Calculated properties

CH3OH on CH2CHCH2/Rh(111) at a precoverage of 3.0 CH2CHCH2/nm², 1.01 nm² surface supercell by RPBE//rev-vdW-DF2 (remark: the same calculation in rev-vdW-DF2 missed its lab check on clean surfaces; it binds differently on the clean surface) => change in adsorption energy from the clean surface (positive if weaker) 0.25 eV
amorphous HfO2 with 6.7 OH per nm², tetrakis(dimethylamido)titanium adsorbed, 1.19 nm² cell, gas at 10 Pa by transition-state theory on HSE06-D3(BJ)//r2SCAN+rVV10 (remark: not checked against measurements; includes a rearrangement of the surface; one patch of a glass that a learned potential made) => log10 of the equilibrium fractional coverage by the intact molecule, ignoring reactions (250 °C) -3.1
Lu-substituted wurtzite GaN (16.7% cation-site substitution), single-domain (0001) epitaxial film, -3% biaxial strain, alloy modeled by one Ga40Lu8N48 SQS by GGA-PBEsol (remark: the same calculation in r2SCAN+rVV10 missed its lab check) => piezoelectric constant d33,f of a clamped film (along its normal) 1.58 pm/V
wurtzite CdSe (P6_3mc, No. 186), Na_Cd by DD-RSH-CAM => distance from the Na atom to its nearest neighbour, Se (charge +1) 2.63 Å, displacement of the Na atom from the lattice site (charge +1) 0.72 Å, distance from the Na atom to its nearest neighbour, Se (charge -1) 2.72 Å, displacement of the Na atom from the lattice site (charge -1) 0.01 Å